Simulation summary

Q: What does r²SCAN give for an In atom (bonded to 6 O; 3.61 Å from the defect) at an O vacancy with one H 2.8 Å away (charge -1; as H on metal; the missing O was bonded to 3 In; the metals nearest to the vacant site are In at 1.4 Å, Zn at 2.0 Å, Zn at 2.4 Å, In at 2.5 Å and Zn at 3.2 Å) in amorphous In-Zn oxide (In:Zn = 2:1) (remark: such values missed their lab check, which had only other elements; a learned potential made the glass; the structure isn't a minimum in HSE06; it may ionize in a larger cell; metals trap two of the electrons, and in HSE06 such forms are almost never as stable as charge +1; the sign means little, as η is near 1)?
A: The quadrupole coupling C_Q of ¹¹⁵In is 163 MHz and the field-gradient asymmetry η is 0.95.